{"compound": "Al(CH2)(CH3)2 + HBr abstraction channel of the gas-phase Br + Al(CH3)3 reaction", "method": "ωB97X-D3(BJ)", "Hirshfeld charge on the Al in the first product [e]": 0.56, "Br-H distance (new bond in the second product) [Å]": 1.42, "Br-H Mayer bond order (new bond in the second product)": 0.99, "Hirshfeld charge on the Br in the second product [e]": -0.10}